NiTi(PO4)2 (R3); r²SCAN+U and HSE06; electronic permittivity 3.33; ionic permittivity 6.96; refractive index 1.82; birefringence 0.012; reflectance below the gap 0.085; electronic polarisability 14.9 Å³ per formula unit
monoclinic NaLa2TaO6 (P2_1/c, No. 14); HSE; electronic permittivity 3.95; refractive index 1.99; birefringence 0.058; reflectance below the gap 0.109; electronic polarisability 16.4 Å³ per formula unit